{"compound": "ordered Cd0.8Hg0.2Se0.2Te0.8", "space_group": "I4mm", "method": "PBEsol", "E_form [eV/atom]": -0.25}
{"compound": "Y2Pt4In3", "space_group": "P-3m1", "method": "PBEsol", "remark": "doubtful: it relaxed to a cell whose proportions differ from the given one's by over 8%", "E_form [eV/atom]": -0.78}